Calculated properties

We ran r²SCAN+rVV10 on orthorhombic Sb2SeS2 in Pnma and found that its ρ is 4.57 g/cm3.